{"formula": "(10-14) NiCl2", "case": "reaction Ni* + Cl* + HNMe2(g) → Ni(NMe2)* + HCl(g) at a top Ni atom (originally bonded to 5 Cl), 1.44 nm² cell", "xc": "rev-vdW-DF2//r2SCAN+rVV10", "remark": "not checked against measurements; its electronic state is in doubt", "reaction energy for uptake of the ligand [eV]": 0.52}